Task: estimate the r²SCAN result for orthorhombic TaBiO4 in Pnc2.
Answer: mean Bader basin volume V_Bader of Bi 17.7 Å3, mean Bader basin volume V_Bader of Ta 9.6 Å3 and mean Bader basin volume V_Bader of O 13.7 Å3

Task: estimate the r²SCAN result for monoclinic Nb2BiO6 in C2/m.
Answer: mean Bader basin volume V_Bader of Bi 18.5 Å3, mean Bader basin volume V_Bader of Nb 10.0 Å3 and mean Bader basin volume V_Bader of O 14.9 Å3

Q: What does r²SCAN+rVV10 give for C18H11BrN3O4Re in P-1?
A: The mean Bader basin volume V_Bader of Re is 14.1 Å3, the mean Bader basin volume V_Bader of C is 9.9 Å3, the mean Bader basin volume V_Bader of O is 19.1 Å3, the mean Bader basin volume V_Bader of N is 13.3 Å3, the mean Bader basin volume V_Bader of H is 5.9 Å3 and the mean Bader basin volume V_Bader of Br is 38.6 Å3.

Task: estimate the r²SCAN+rVV10 result for triclinic C18H10F6 in P-1.
Answer: mean Bader basin volume V_Bader of C 9.8 Å3, mean Bader basin volume V_Bader of H 6.2 Å3 and mean Bader basin volume V_Bader of F 15.6 Å3

Q: What does r²SCAN give for orthorhombic SnRhZnS4 in Imma?
A: The mean Bader basin volume V_Bader of Zn is 14.6 Å3, the mean Bader basin volume V_Bader of Rh is 14.6 Å3, the mean Bader basin volume V_Bader of Sn is 15.0 Å3 and the mean Bader basin volume V_Bader of S is 23.2 Å3.

Q: What does r²SCAN+rVV10 give for monoclinic HgTlCsTe2 in P2/c?
A: The mean Bader basin volume V_Bader of Cs is 40.5 Å3, the mean Bader basin volume V_Bader of Tl is 32.4 Å3, the mean Bader basin volume V_Bader of Hg is 28.4 Å3 and the mean Bader basin volume V_Bader of Te is 46.4 Å3.

Task: estimate the r²SCAN result for tetragonal Ir12RuMn3 in P4/mmm.
Answer: mean Bader basin volume V_Bader of Mn 9.0 Å3, mean Bader basin volume V_Bader of Ru 12.3 Å3 and mean Bader basin volume V_Bader of Ir 15.3 Å3

Task: estimate the r²SCAN result for tetragonal Nb5ZrBa3O12 in P4/nmm.
Answer: mean Bader basin volume V_Bader of Ba 22.0 Å3, mean Bader basin volume V_Bader of Zr 10.2 Å3, mean Bader basin volume V_Bader of Nb 11.9 Å3 and mean Bader basin volume V_Bader of O 12.7 Å3

Q: What does r²SCAN give for tetragonal MgCa4F10 in I4/m?
A: The mean Bader basin volume V_Bader of Ca is 11.1 Å3, the mean Bader basin volume V_Bader of Mg is 5.2 Å3 and the mean Bader basin volume V_Bader of F is 14.1 Å3.

Task: estimate the r²SCAN+rVV10 result for monoclinic Ce2CaCs2Se6 in C2/m.
Answer: mean Bader basin volume V_Bader of Cs 39.1 Å3, mean Bader basin volume V_Bader of Ca 14.2 Å3, mean Bader basin volume V_Bader of Ce 19.6 Å3 and mean Bader basin volume V_Bader of Se 39.8 Å3

Q: What does r²SCAN+rVV10 give for AgSn4Te5 in I4/mmm?
A: The mean Bader basin volume V_Bader of Ag is 22.0 Å3, the mean Bader basin volume V_Bader of Sn is 24.7 Å3 and the mean Bader basin volume V_Bader of Te is 35.7 Å3.

Task: estimate the r²SCAN+rVV10 result for triclinic HgCs4P2S8 in P-1.
Answer: mean Bader basin volume V_Bader of Cs 37.3 Å3, mean Bader basin volume V_Bader of Hg 26.9 Å3, mean Bader basin volume V_Bader of P 10.2 Å3 and mean Bader basin volume V_Bader of S 32.7 Å3